[DFT-r2SCAN] Sn₂CdBeAs₄ [I-42m]: E_f = -0.2 eV atom⁻¹
[DFT-HSE06] spinel tin(IV) nitride (remark: doubtful): E_f = 0.2 eV atom⁻¹
[SevenNet-l3i5+D3(BJ) (machine-learned potential)] BiLaO₂IBr [Imm2]: E_f = -2.2 eV atom⁻¹
[PET-MAD-S 1.6+D3(BJ) (machine-learned potential)] Cd2Zn3SeSTe3 [Cm]: E_f = -0.6 eV atom⁻¹
[SevenNet-l3i5 (machine-learned potential)] InPS₃ [Immm]: E_f = -0.3 eV atom⁻¹
[r2SCAN+rVV10] CoMgGe [P4/nmm]: E_f = -0.2 eV atom⁻¹
[DFT-r2SCAN] Pu2Rh2In [P4/mbm]: E_f = -0.7 eV atom⁻¹
[r2SCAN+SOC] Al₂PdLa₂ [C2/m] (remark: doubtful: it includes the strain energy of another functional's geometry): E_f = -0.6 eV atom⁻¹
[DFT-HSE06] InPt₂Sr₂ [C2/c] (remark: doubtful: it includes the strain energy of another functional's geometry): E_f = -0.9 eV atom⁻¹
[DFT-PBEsol] Al₂Ga₂B₂As₅P [C2] (remark: doubtful: it relaxed to a cell whose proportions differ from the given one's by over 8%): E_f = -0.1 eV atom⁻¹
[DFT-HSE06] Ti6WIr5 [Cmmm] (remark: doubtful: it includes the strain energy of another functional's geometry): E_f = -0.9 eV atom⁻¹
[DFT-HSE06] Cu₂La₂O₅ [C2/m] (remark: doubtful: it includes the strain energy of another functional's geometry): E_f = -2.2 eV atom⁻¹
[MACE-MPA-0 (machine-learned potential)] Al₅NiRu₄ [P4/mmm]: E_f = -0.7 eV atom⁻¹
[DFT-r2SCAN] Mn₅CrTi₆ [Cmmm] (remark: doubtful): E_f = -0.1 eV atom⁻¹
[DFT-PBEsol] ordered Mn₂Co₃Si₀.₅Ge₀.₅ [Amm2]: E_f = -0.2 eV atom⁻¹
[PET-MAD-S 1.6 (machine-learned potential)] SnAu₂Pd₃As₂ [Cm] (remark: doubtful: it relaxed to a cell whose proportions differ from the given one's by over 8%): E_f = -0.2 eV atom⁻¹
[DFT-r2SCAN] Ti4AuIn3 [P4/mmm]: E_f = -0.3 eV atom⁻¹
[SOGGA] AuCaBa₂ [R3m] (remark: doubtful: it includes the strain energy of another functional's geometry): E_f = -0.3 eV atom⁻¹
[r2SCAN+D3(BJ)] Ti2Pd2GaBi [I-42d]: E_f = -0.5 eV atom⁻¹
[DFT-PBEsol] PtNi3Si4 [P21/m]: E_f = -0.6 eV atom⁻¹
[DFT-PBEsol] Ag2HgSiS4 [Pmn21]: E_f = -0.4 eV atom⁻¹
[optPBE-vdW] GaAuS₂ [R-3m] (remark: doubtful: it includes the strain energy of another functional's geometry): E_f = -0.5 eV atom⁻¹
[DFT-r2SCAN] Ga6PAs5 [C2]: E_f = -0.5 eV atom⁻¹
[LAK] AgAsS [Pnma] (remark: doubtful: it includes the strain energy of another functional's geometry): E_f = -0.2 eV atom⁻¹
[DFT-PBEsol] BiCoTlCl₆ [P312]: E_f = -0.9 eV atom⁻¹
[DFT-PBEsol] CaRb₂Cl₂I₂ [I4/mmm]: E_f = -2.0 eV atom⁻¹
[DFT-PBEsol] ZrRb₂BrCl₅ [I4mm]: E_f = -2.0 eV atom⁻¹
[rev-vdW-DF2] Sn₂GeBr₆ [P-31m]: E_f = -0.9 eV atom⁻¹
[BEEF-vdW] V5Al [Cmmm] (remark: doubtful: it includes the strain energy of another functional's geometry): E_f = -0.1 eV atom⁻¹
[DFT-r2SCAN] ordered Mg₀.₅Hg₀.₅SiAs₂ [Ama2]: E_f = -0.1 eV atom⁻¹
[DFT (LDA)] AlCsTe₂ [C2/c] (remark: doubtful: it includes the strain energy of another functional's geometry): E_f = -0.8 eV atom⁻¹
[DFT-PBEsol] ordered Hf₀.₇₅Ti₀.₂₅Zr₂N [C2/m]: E_f = -1.0 eV atom⁻¹